DFT results

We ran r²SCAN+rVV10 on (XeF2)(N2O4) (space group P-1) and found that its hole effective mass at 15° from [011] is 0.98 m_0, its hole effective mass at 16° from [1−11] is 3.4 m_0 and its hole effective mass at 17° from the a axis is 8.2 m_0.
When K2PbZr3O8 (space group R3m, #160) is calculated with DFT-r2SCAN, the mh* (ab plane) is 6.2 m_0 and the hole effective mass along the c axis is 0.93 m_0.
When Ni2CoSbO6 (space group P1, #1) is calculated with r²SCAN+U, the hole effective mass at 4° from the a axis is 3.3 m_0, the hole effective mass at 18° from the normal to the ac plane is 8.7 m_0 and the out-of-plane hole effective mass (⊥ ab) is 24 m_0.
When suzukiite (BaVSi2O7) is calculated with r²SCAN+U, the hole effective mass along the a axis is 13 m_0.